DFT results

formula & symmetry & system & method & result & measured \\
\hline
RbTlGeTe$_{4}$ & I-4 & - & r2SCAN & mass density 5.06 g/cm^3; ΔE vs. competing phases 67 meV/atom; E$_{coh}$ 2.65 eV atom⁻¹ & - \\
LiCaP & F-43m & - & r2SCAN & mass density 2.27 g/cm^3; E$_{coh}$ 3.29 eV atom⁻¹ & - \\
SrLaV2O6 & Fm-3m & double counting: following, kelvin: 600 & PBEsol+DMFT at 600 K & smaller of the magnetic-ion shares of the valence and conduction band edge states in DMFT, taken as 0 when no gap exists or a wide band sets it 0.0 % & - \\
ReGaGe & P4/nmm & - & r2SCAN & bulk modulus B$_{0}$ 204 GPa & - \\
LuOBr & R-3m & - & r2SCAN & mass density 7.28 g/cm^3 & - \\
1T-ZrS$_{2}$ & - & start: r²SCAN & GW (G0W0@r2SCAN) & calculated electronic band gap 2.16 eV & band gap 1.7 eV \\
LiYS2 & P4/mmm & - & HSE06 & calculated smallest direct band-gap energy E$_{g}$,dir 1.35 eV; mass density 3.30 g/cm^3; ΔE vs. competing phases 80 meV/atom & - \\
TiWCl$_{6}$ & C2 & - & r2SCAN+U & mass density 3.57 g/cm^3; ΔE vs. competing phases 6 meV/atom & - \\